HISS predicts that an O vacancy near the interface of amorphous HfO2 on amorphous InGaZn4O7 (0.1 Å into the amorphous InGaZn4O7 from interface 2, at a site bonded to 2 Hf + 1 Zn) (remark: one site in one model; shallow levels aren't counted; a lower structure may be missing) has an only stable charge state within the gap of amorphous InGaZn4O7 of 2 e.